MnFe2C (space group Pnma) / r2SCAN / maximum atomic magnetic moment μ_max 2.83 μB / saturation magnetisation μ_0M_s 2.22 T / abs((N_↑ − N_↓)/(N_↑ + N_↓)) at E_F 9 % / energy by which FM order is favored over the best competing order 52 meV per magnetic atom
tetragonal Sm2MnO4 (space group I4/mmm) / r²SCAN+U / atomic volume 14 A^3/atom
trigonal Cs2HfF6 (space group P-3m1) / PBEsol / magnetization M 0.0 μB/atom
orthorhombic Rb2LiTaO4 (space group Cmc21) / r²SCAN+rVV10 / formation energy per atom -2.5 eV atom⁻¹
cubic Li3Rh3Bi4 (space group Fm-3m) / r2SCAN / magnetization M 0.0 μB/atom
trigonal K2BaPo2 (space group P-3m1) / r2SCAN / formation energy per atom -1.4 eV atom⁻¹
orthorhombic BaMnF4 (space group Cmc21) / HSE06 / decrease in HSE06 E_g on switching to the FM configuration 0.86 eV / FM-state bandgap (HSE06) 4.40 eV
hexagonal Ba3Al4Ge4 (space group P-6m2) / r2SCAN / computed electronic band gap 0.0 eV
trigonal K2SnTeO6 (space group P-31c) / r²SCAN+rVV10 / formation energy per atom -1.7 eV atom⁻¹
TlMgI3 (space group Pm-3m) / HSE06, on r²SCAN's cells / pressure derivative of the HSE06 energy gap 101.4 meV per GPa
monoclinic Li3OsO4 (space group P21/c) / r2SCAN / D_calc 6.60 g cm⁻³ / energy relative to the most stable decomposition products 51 meV per atom / cohesion energy 4.77 eV atom⁻¹
MnCrO3 (space group Im-3) / r2SCAN / formation energy per atom -2.2 eV atom⁻¹